{"formula": "Th2NaTe6", "sg": "Immm", "xc": "r2SCAN+rVV10", "density [g/cm³]": 6.83, "energy above competing phases [meV/atom]": -10, "cohesive energy [eV/atom]": 4.45, "states at Fermi level [per eV per atom]": 0.09}
{"formula": "Li5SbS", "sg": "R3m", "xc": "r2SCAN", "formation energy [eV/atom]": -0.96}
{"formula": "SrNiTeO6", "sg": "R3", "xc": "r2SCAN+U", "magnetic moment [μB/atom]": 0.00}
{"formula": "FeLa2NaO6", "sg": "P21/c", "xc": "PBE", "magnetic moment [μB/atom]": 0.00}
{"formula": "K2O7Cl", "sg": "Pmn21", "xc": "PBEsol", "density [g/cm³]": 2.19}
{"formula": "Cr3ScMg2S8", "sg": "R-3m", "xc": "r2SCAN", "density [g/cm³]": 3.07, "energy above competing phases [meV/atom]": 21, "cohesive energy [eV/atom]": 4.40}
{"formula": "Mo3FeS4", "sg": "P-1", "xc": "r2SCAN", "largest atomic moment [μB]": 3.28, "magnetisation [T]": 0.00, "lead of parallel spins over the best other order [meV per magnetic atom]": -23}
{"formula": "Mg2B6O11", "sg": "C2", "xc": "r2SCAN0", "volume [Å³/atom]": 7.7}